Simulation summary

AgCu₂NbSe₄ [P4̄2m] (at 600 K) was studied in r2SCAN+rVV10, where its phonon thermal conductivity along the a axis equals 1.9 W/mK, its κ_lat (b axis) equals 1.9 W/mK and its c-axis lattice thermal conductivity equals 1.4 W/mK.

Zn₂SnGeAs₄ [I4̄] (at 600 K) was studied in r2SCAN meta-GGA, where its phonon thermal conductivity along the a axis equals 7.0 W/mK, its κ_lat (b axis) equals 7.0 W/mK and its c-axis lattice thermal conductivity equals 7.4 W/mK.

Within r2SCAN meta-GGA, Li₂Nb₂SeS₃ [P3m1] (at 600 K) is found to have a phonon thermal conductivity along the a axis of 6.3 W/mK, a κ_lat (b axis) of 6.3 W/mK and a c-axis lattice thermal conductivity of 0.72 W/mK.

hafnium zirconate [I4₁md] (at 600 K) was studied in r2SCAN meta-GGA, where its κ_lat equals 7.1 W/mK, its isotopically pure lattice thermal conductivity equals 7.2 W/mK, its lattice contribution to the thermal conductivity with 100 nm grains equals 5.3 W/mK, its thermal diffusivity due to phonons equals 2.4 mm²/s, its constant-volume heat capacity equals 3.03 MJ/(m³ K) and its heat-capacity-weighted anharmonic phonon linewidth as a percentage of frequency equals 4.1.

Sr2Fe2O5 [Ima2] (at 300 K) was studied in r2SCAN+U, where its phonon thermal conductivity along the a axis equals 2.0 W/mK, its κ_lat (b axis) equals 2.1 W/mK and its c-axis lattice thermal conductivity equals 2.4 W/mK.

YCuSe2 [C2/m] (at 300 K) was studied in r2SCAN meta-GGA, where its κ_lat equals 2.5 W/mK, its isotopically pure lattice thermal conductivity equals 2.5 W/mK, its lattice contribution to the thermal conductivity with 100 nm grains equals 1.6 W/mK, its thermal diffusivity due to phonons equals 1.5 mm²/s, its constant-volume heat capacity equals 1.72 MJ/(m³ K) and its heat-capacity-weighted anharmonic phonon linewidth as a percentage of frequency equals 3.4.

Within r2SCAN meta-GGA, Ca₂RhSbO₆ [P2₁/c] (at 600 K) is found to have a phonon thermal conductivity along the a axis of 3.5 W/mK, a κ_lat (b axis) of 3.6 W/mK and a c-axis lattice thermal conductivity of 3.2 W/mK.

Within r2SCAN meta-GGA, CdZn3Se4 [P-43m] (at 300 K) is found to have a κ_lat of 8.4 W/mK, an isotopically pure lattice thermal conductivity of 8.6 W/mK, a lattice contribution to the thermal conductivity with 100 nm grains of 4.1 W/mK, a thermal diffusivity due to phonons of 5.1 mm²/s, a constant-volume heat capacity of 1.63 MJ/(m³ K) and a heat-capacity-weighted anharmonic phonon linewidth as a percentage of frequency of 1.3.